Calculated properties

DFT-r2SCAN run on NaCa₃VN₄ [P1̄, No. 2], neutral N vacancy, μ_N at the N-rich limit finished: ΔE_f = 3.34 eV
DFT-r2SCAN run on NiCr₂O₄ [I4₁md, No. 109], neutral Cr vacancy, μ_Cr at the Cr-rich limit finished: ΔE_f = 5.81 eV
DFT-r2SCAN run on Sr₂RuNbO₆ [I4/m, No. 87], neutral O vacancy, μ_O at the O-rich limit finished: ΔE_f = 4.78 eV
r2SCAN+rVV10 run on CsBiHgTe₃ [Cmcm, No. 63], neutral Te vacancy, μ_Te at the Te-rich limit finished: ΔE_f = 1.37 eV